Computed values

When a surface Hf atom (bonded to 6 O and H; 1.4 Å below the adsorbate-free surface's top heavy atom; one of 3 alike) beside intact adsorbed Si2H6 on bare monoclinic HfO2(-111) (coverage 0.76 per nm²) is calculated with r²SCAN ΔSCF on r²SCAN+rVV10 geometries (remark: its lab check passed, but had no case like this; its calibration, in a metal, may not carry over; at best metastable, as a reacted form is lower; less sure for a transition metal in a compound), the BE(Hf 4f7/2) relative to E_vac of the surface prior to adsorption (single-line experimental calibration) is 21.57 eV.